melt-quenched amorphous InGaZnO4 (quench rate 3 K/ps), Zn atom (bonded to 4 O at 1.97 to 1.99 Å), quenched sample no. 8, free of defects by HSE06 on r2SCAN geometries (remark: such values missed their lab check; a learned potential made the glass) → ⁶⁷Zn quadrupole coupling constant (C_Q) -17.5 MHz